DFT results

Task: estimate the r2SCAN+rVV10//rev-vdW-DF2 result for HCO adsorbed on the Ru(101̄1) surface (remark: the same calculation in rev-vdW-DF2 missed its lab check).
Answer: E_f [CH₄(g)/H₂O(g)/H₂(g) reference] 0.62 eV